DFT results

formula; system; functional; remark; surface-normal component of the infrared intensity per cell [km/mol]
otherwise bare Si(001)-2×1; band of the bend of GeH bonded to Ge and two Si (4 modes per cell) at the reacting site before the step H* + H* → H2(g) (at the two atoms of one dimer (Ge-H and Ge-H)), 2.4 nm² per periodic cell; r²SCAN+rVV10; not checked against measurements; 0.1